r2SCAN predicts that rhombohedral Li<sub>2</sub>BaY<sub>2</sub>Sc<sub>2</sub>Te<sub>6</sub> [R-3m, #166] has an a* − b* of 34.

r2SCAN gives trigonal BaLaThTe<sub>3</sub> [P3m1, #156] (wavelength: 633, thickness: 10) an a* − b* of -11.

r2SCAN gives tetragonal La<sub>2</sub>NiCu<sub>3</sub>Si<sub>4</sub> [P-4m2, #115] an a* − b* of 2.0.

r2SCAN predicts that cubic Zr<sub>2</sub>CN [Fd-3m, #227] has an a* − b* of 28.

r2SCAN predicts that Ca3Ta2N4 [P-3m1] has an a* − b* of -9.0.

r²SCAN+rVV10 predicts that orthorhombic CaNiGa<sub>2</sub> [Cmcm, #63] has an a* − b* of 3.0.

r2SCAN predicts that NiCuGa4 [P4/mmm] has an a* − b* of 23.

r²SCAN+rVV10 gives rhombohedral Pt<sub>3</sub>AuIn<sub>7</sub>Sn [R3m, #160] an a* − b* of 9.0.

r2SCAN gives cubic La<sub>4</sub>NiTe<sub>4</sub> [P-43m, #215] an a* − b* of -13.

PBEsol gives cubic NiCu<sub>3</sub>Ga<sub>4</sub>Al<sub>4</sub> [P-43m, #215] (wavelength: 633, thickness: 10) an a* − b* of 15.

r2SCAN predicts that tetragonal Rb<sub>14</sub>Cu<sub>30</sub>Au<sub>15</sub> [P4/mmm, #123] (wavelength: 633, thickness: 10) has an a* − b* of 0.0.

r2SCAN gives trigonal La<sub>2</sub>YPo<sub>3</sub> [P-3m1, #164] an a* − b* of 21.

r2SCAN predicts that Co3RhSi8 [Pm-3m] has an a* − b* of 7.0.

r²SCAN+rVV10 predicts that tetragonal LaMn<sub>2</sub>ThTe<sub>8</sub> [P4mm, #99] (wavelength: 633, thickness: 10) has an a* − b* of 11.

r2SCAN predicts that CuGaAl [F-43m] has an a* − b* of 29.

r2SCAN gives rock-salt lanthanum monotelluride [Fm-3m, #225] an a* − b* of -9.0.